The reaction W-O + H2 → W-H + H-O of one molecule with one W-O bond in amorphous WO3 (at one 1.7 Å bond picked for a low product, with the attacked W bonded to 4 O, and the leaving O to 1 W) was studied in r²SCAN+rVV10 (remark: a learned potential made the glass; its cells are open ones, with large voids; reducing the cations instead may be far more favourable; the attacked bond doesn't fully break), where its zero-point energy (ZPE) contribution to the transition state energy, referenced to the isolated molecule and the empty glass equals 0.10 eV.